Simulation summary

crystal, space group, method, volume per atom [Å^3/atom]
cubic MgLu2In, Fm-3m, vdW-DF-cx, 24